ZnSc2InN [P4/mmm, No. 123]
functional: DFT-LDA
energy of formation: -0.96 eV/atom

Pt3Tl [Pm-3m, No. 221]
functional: PET-OMAD-S (machine-learned potential)
energy of formation: -0.04 eV/atom